DFT results

r2SCAN+rVV10 predicts that SiMe3Cl adsorbed on Si(111), with one H on each top Si atom (intact molecule, surface coverage 0.87 nm^-2) has a shortest nonbonded distance from Cl of the adsorbed species to H of the substrate surface of 3.10 Å. r2SCAN+rVV10 gives SiCl4 adsorbed on 4H-SiC(0001), with one H on each top Si atom (coverage 1.02 per nm², intact) a shortest nonbonded distance from Cl of the adsorbed species to H of the substrate surface of 3.15 Å and a maximum change in Si–Cl bond length upon adsorption of 0.001 Å.